Compound & Space group & Theory & Result \\
\hline
Ba3Hf2ZrO9 & P-3m1, No. 164 & DFT-r2SCAN & gap slope with pressure 15.0 meV/GPa; calculated gap slope with log volume -2.53 eV; calculated least direct gap slope with log volume -1.16 eV; hydrostatic bulk modulus 169 GPa \\
La3IrSn & Pnma, No. 62 & DFT-r2SCAN & field gradient Vzz (Sn) 3.88 ×10²¹ V/m²; field gradient's asymmetry (Sn) 0.67 \\
C7H8N2O3S & P-1, No. 2 & r2SCAN+rVV10 & electron mass (at 3° from the normal to the bc plane) 4.3 m_e; electron mass (at 18° from c) 20 m_e \\
ScHfSb2 & R-3m, No. 166 & DFT-r2SCAN & nearest neighbours (Hf–Sb) 2.91 Å; nearest neighbours (Sc–Sb) 2.92 Å \\